{"formula": "pair of neutral I and Hg atoms in vacuum", "case": "lowest electronic state found, head-on collision, by centre-of-mass energy", "xc": "scalar-relativistic PBE0", "remark": "not checked against measurements", "distance of closest approach (at 1 eV) [Å]": 2.213, "distance of closest approach (at 3 eV) [Å]": 2.065, "distance of closest approach (at 10 eV) [Å]": 1.834, "distance of closest approach (at 30 eV) [Å]": 1.581, "distance of closest approach (at 100 eV) [Å]": 1.293, "distance of closest approach (at 300 eV) [Å]": 1.042}